First-principles data

LaCl3(s) in P63/m, etch reaction LaCl3(s) + 2 Hacnac(g) → LaCl(acnac)2(g) + 2 HCl(g) (acnac = 4-iminopent-2-en-2-olate)
functional: RPBE//r²SCAN+rVV10
remark: only r2SCAN+rVV10 has a lab check's verdict
energy change of the overall reaction per etched atom: 1.73 eV

AlF3/α-AlF3(01-12) with one AlF3 unit added, reaction Al* + 3 F* + 3 Hacnac(g) → Al(acnac)3(g) + 3 HF(g) (acnac = 4-iminopent-2-en-2-olate) at the added Al atom (originally bonded to 5 F), 1.92 nm² cell
functional: HSE06-D3(BJ)//r²SCAN+rVV10
remark: r2SCAN+rVV10 missed its lab check on which materials etch
energy change of the overall reaction per etched atom: 2.74 eV

fluorinated (-111)-oriented slab of monoclinic ZrO2 with 18.0 × 10¹⁴ fluorine atoms per cm², reaction Zr* + 4 F* + 2 iPrOH(g) → Zr vacancy + ZrF2(OiPr)2(g) + 2 HF(g) at a top Zr atom (originally bonded to 6 F; already out on the surface, 6.4 Å from its lattice site), in a rebuilt form of the surface, 1.33 nm² cell
functional: RPBE//r²SCAN+rVV10
remark: r2SCAN+rVV10 missed its lab check on which materials etch; the last uptake includes an O atom's return to its site; the surface has many rebuilt forms, and lower ones may exist; the surface is metastable, as it has a lower form
energy change of the overall reaction per etched atom: 1.84 eV